Calculated properties

At the PBEsol level, Cu3Au-type Pt3Zn (+3% axial strain in the [001] direction) shows a mean density of states in a window of roughly ±0.2 eV centred on E_F of 0.902 states/eV per atom, a strain energy per atom of 5.712 meV atom⁻¹ and a σ (uniaxial, tension positive) of 4.592 GPa.

At the r2SCAN+rVV10 level, PtMoS2Te2 [P-6m2] shows a mean density of states in a window of roughly ±0.2 eV centred on E_F of 0.528 states/eV per atom.

According to PBE, BePbAs2 [R3m] has a mean density of states in a window of roughly ±0.2 eV centred on E_F of 0.128 states/eV per atom.

At the PBEsol level, ordered Hf0.75Zr0.25N [I4/mmm] (biaxially strained by -1.2% in the (110) plane) shows a mean density of states in a window of roughly ±0.2 eV centred on E_F of 0.297 states/eV per atom.

At the PBEsol level, Cu2CoMnO4 [I-4m2] (biaxially strained by +0.5% in the (001) plane) (remark: doubtful) shows a mean density of states in a window of roughly ±0.2 eV centred on E_F of 0.440 states/eV per atom and a spin polarisation near the Fermi level of 31.30 %.

According to vdW-DF, Y2FeCo3B4 [C222] (+1.2% axial strain in the [001] direction) has a mean density of states in a window of roughly ±0.2 eV centred on E_F of 0.428 states/eV per atom, a strain energy per atom of 1.282 meV atom⁻¹ and a σ (uniaxial, tension positive) of 3.351 GPa.

At the PBE level, A15 Mo3Al [Pm-3n] (+2.4% biaxial strain in the (001) plane) shows a mean density of states in a window of roughly ±0.2 eV centred on E_F of 0.473 states/eV per atom.

At the r²SCAN level, LaCo2B2 [I4/mmm] shows a mean density of states in a window of roughly ±0.2 eV centred on E_F of 0.400 states/eV per atom.

According to vdW-DF-C09, cubic perovskite BaMoO3 [Pm-3m] (-2% biaxial strain in the (110) plane) (remark: doubtful: the k-mesh, or the interpolation on it, may be too coarse) has a mean density of states in a window of roughly ±0.2 eV centred on E_F of 0.363 states/eV per atom.

At the SCAN level, Hf2Zr2Si3Ge [Pm] (+1.2% biaxial strain in the (001) plane) shows a mean density of states in a window of roughly ±0.2 eV centred on E_F of 0.248 states/eV per atom.

At the PBE level, WMo6 [R-3] (biaxially strained by -3% in the (0001) plane) shows a mean density of states in a window of roughly ±0.2 eV centred on E_F of 0.595 states/eV per atom.

According to optB88-vdW, WMoGe2Si2 [Cm] (biaxially strained by +1.2% in the (010) plane) has a mean density of states in a window of roughly ±0.2 eV centred on E_F of 0.171 states/eV per atom.

At the LDA level, Zn3Ge2 [P4/mbm] (at 4 GPa) shows a mean density of states in a window of roughly ±0.2 eV centred on E_F of 0.353 states/eV per atom.

According to PBEsol, TlBi [Pm-3m] has a mean density of states in a window of roughly ±0.2 eV centred on E_F of 0.596 states/eV per atom.

At the r²SCAN level, ZrMoO4F2 [Pmmm] shows a mean density of states in a window of roughly ±0.2 eV centred on E_F of 0.191 states/eV per atom.

At the PBEsol+D3(BJ) level, CuPb2Sn2 [Ccc2] (same cell size and shape as AuPb2Sn2) shows a mean density of states in a window of roughly ±0.2 eV centred on E_F of 0.543 states/eV per atom.